Crystal; Case; Functional; Remark; Result
elementary step SiCl3* + * → SiCl2* + Cl* on Ru(0001); -; r2SCAN+rVV10//rev-vdW-DF2; the same calculation in rev-vdW-DF2 missed its lab check; forward activation barrier from the adsorbed reactant 0.17 eV
clean Co(0001) surface; "reaction [C2H3O2]* + MoO2Cl2 → Cl* + [C2H3O2]MoO2Cl* at a full inhibitor layer of acetic acid (bound by AcOH → C2H3O2* + ½ H2; 6.8 per nm²), 1.47 nm² of surface per supercell"; rev-vdW-DF2//r2SCAN+rVV10; not checked against measurements; reaction energy to the adsorbed products, relative to the separated reactants -0.13 eV
Pca2₁ Hf0.5Zr0.5O2 with 18.8% Sb on cation sites, compensated by vacancies on 4.69% of O sites; stress-free, single Hf13Zr13Sb6O61 special quasirandom structure, collective polarization reversal through the Pbcm intermediate with oxygen crossing the cation planes; r2SCAN+rVV10; -; "anion switching displacement relative to the cations (mean) 0.768 angstrom; effective anion charge averaged over the switching path -2.17 e"
the gas-phase dissociative electron attachment e⁻ + Mo(NtBu)2Br → Mo(NtBu)Br⁻ + NtBu; -; ωB97M-V//ωB97X-D3(BJ); "not checked against measurements; far from the other functionals"; thermodynamic energy threshold E_thr at 0 K 2.89 eV
rearranged model of OH-containing a-SiO2 with HCl adsorbed at an areal density of 1.4 nm⁻²; reaction HCl(g) → HCl(surface, split or whole), periodic surface cell, 1.45 nm² in area; rev-vdW-DF2//r2SCAN+rVV10; "not checked against measurements; a rebuilt layer, which a real surface needn't reach; one patch of a glass that a learned potential made"; "mean reaction energy between zero coverage and this coverage -0.65 eV; average ΔE of reaction over the coverage range from 0.7 per nm² to the present coverage -0.82 eV"
an isolated pair of neutral Nb and Cd atoms; lowest electronic state found, classical scattering by the repulsive part of the potential, Nb striking Cd at rest, by laboratory energy; scalar-relativistic r2SCAN; not checked against measurements; "nuclear stopping cross-section εn at an incident energy of 183 eV 459 eV Å²; nuclear stopping cross-section εn at an incident energy of 548 eV 866 eV Å²; nuclear stopping cross-section εn at an incident energy of 1826 eV 1650 eV Å²; nuclear stopping cross-section εn at an incident energy of 5479 eV 2670 eV Å²"
nitrided SiO2 film on the Si(001) substrate; "O atom (bonded to 2 Si at 1.55 to 1.70 Å with an angle of 166°; 1.6 Å from the defect's centre; 5.4 Å into the amorphous SiO2 from the interface) at a Si dangling bond (backed by three O) (charge +1; 5.6 Å into the amorphous SiO2 from the interface) in a stack"; DFT-HSE06; one small model of the interface; ground-state intrinsic atomic orbital charge q_IAO of O -0.86 e
a shorted capacitor of polar (Pca21) Hf0.5Zr0.5O2 (001) between Mo(110) electrodes; 8 cation planes thick, ordered alloy, at +1% biaxial strain, bcc Mo strained to fit the film, abrupt single-domain model, polarization counted from cubic fluorite; r2SCAN+rVV10; not checked against measurements; "Pz(mid-film structure) − Pz(cubic fluorite) at zero field 49.1 μC cm⁻²; D at the film center 48.1 μC cm⁻²; εzz at the film center (relative to bulk at the same in-plane lattice) -0.1 %; average out-of-plane polar displacement of cations relative to anions in the bulk 0.28 angstrom"
(100) facet of TiN, N/Ti-terminated, with adsorbed NO; slab area 1.07 × 10⁻¹⁴ cm² per cell; r2SCAN+rVV10//rev-vdW-DF2; not checked against measurements; "ΔE_ads per adsorbate (mean, 0.9 nm^-2, negative = exothermic) -2.07 eV; ΔE_ads per adsorbate (mean, 3.7 nm^-2, negative = exothermic) -1.63 eV; ΔE_ads per adsorbate (mean, 7.5 nm^-2, negative = exothermic) -1.61 eV; ΔE_ads per adsorbate (mean, 9.3 nm^-2, negative = exothermic) -1.59 eV; ΔE_ads per adsorbate (mean, 11.2 nm^-2, negative = exothermic) -1.60 eV; ΔE_ads per adsorbate (mean, 15.8 nm^-2, negative = exothermic) -1.34 eV"
Co/Si-terminated CoSi(100) with one Si atom 4.4 Å below the surface replaced by Ge; -; BEEF-vdW on rescaled rev-vdW-DF2 geometries; "the same calculation in rev-vdW-DF2 missed its lab check on pure metals; the clean slab may be magnetic"; substitutional formation energy E_form (Ge supplied by solid germanium, Si removed to solid silicon) 1.04 eV
Si(110), H-capped at every top Si atom, with F in place of 4.8 H per nm²; periodic surface cell, 1.25 nm² in area; HSE06//r2SCAN+rVV10; r2SCAN+rVV10 missed its lab check on level shifts; "valence band maximum of the slab's upper half relative to vacuum -5.92 eV; lowest empty level of the top half of the slab, measured from vacuum -4.30 eV"
α-Si3N4; C_Si center, 6c site, 4-fold coordinated by nitrogen, average site–N distance 1.74 Å; DD-RSH-CAM; -; full width at half maximum of the emission band at room temperature for hole capture at charge -1 0.79 eV